With rVV10, we obtain for a sheet of Bi5SbS3Te6 (space group Cm) (2 layers) (remark: doubtful) a conduction band minimum below the vacuum level of 4.7 eV.
With r2SCAN+SOC, we obtain for a neutral Ta vacancy (9-fold site) in T2-Ta5B2Si (32 atoms per supercell) a density of states N(E) averaged over approximately E_F ± 0.4 eV of 0.345 states/eV per atom.